First-principles data

Within HSE06, ZrHfAg [P4/nmm] is found to have an energy of formation of -0.01 eV per atom. tetragonal Cu2 Mg3 Rh1 [P4/mmm, No. 123] was studied in MS-B86bl, where its energy of formation equals -0.22 eV per atom.